At the r2SCAN level, rocksalt-structured GaN with 4.17% of its cation sites taken by Sr and 4.17% by Hf (stress-free, one quasi-random Ga44Sr2Hf2N48 cell) (remark: not checked against measurements) shows a unit-cell parameter a of 4.293 Å.

At the HSE06-D3(BJ)//r2SCAN+rVV10 level, the etch step *TiF + HF(g) → *TiF-F + H (on 1 O) (HF splitting its H-F bond) on anatase TiO₂(001) fluorinated with 4.7 terminal F nm⁻² (1.28 nm² cell) (remark: not checked against measurements; a higher saddle may lie on the way; the saddle covers only a later part of the step; the saddle covers only part of the step) shows a reverse activation barrier, E_a,rev of 0.74 eV.

At the r2SCAN on HSE06 geometries level, the Ge_{Al}-V_{N} complex in wurtzite AlN (charge -3, spin 1/2, about Cs symmetry, nucleus: N with 3 Al at 1.79 to 1.81 Å, 2.72 Å from the atom with the most spin, mean of 2 alike) (remark: in a test radical the isotropic part was over 25% off the all-electron value) shows an a_iso(¹⁴N) of 25.6 MHz and a dipolar hyperfine coupling T of ¹⁴N (A∥ = A_iso + 2T) of 4.88 MHz.

According to r2SCAN, an In atom (bonded to 5 O; 3.21 Å from the defect) at an O vacancy holding one H (charge -1; as H on metal; the missing O was bonded to 1 In, 2 Ga and 1 Zn; nearest metals Ga at 1.6 Å, Ga at 1.6 Å, Zn at 2.1 Å, In at 2.1 Å and In at 3.7 Å) in amorphous In-Ga-Zn oxide (In:Ga:Zn = 2:1:1) (remark: such values missed their lab check, which had only other elements; a learned potential made the glass; it may ionize in a larger cell; metals trap two of the electrons, and in HSE06 such forms are almost never as stable as charge +1) has an indium-115 quadrupolar coupling C_Q of -132 MHz and an electric-field-gradient (EFG) asymmetry η of 0.75.